Calculations on YHfIr₂ [P4/mmm] with r2SCAN yield a bulk resistivity at room temperature of 23 uOhm cm.